Computed values

crystal; functional; remark; energy of substitutional F relative to the lowest-energy F configuration there [eV]; ΔE(F_i) relative to the most stable F state there [eV]
F diffusion along the bcc-Mo Σ13 (510)[001] symmetrical tilt grain boundary; PBEsol; the same calculation in r2SCAN missed its lab check; 0.09; 0.00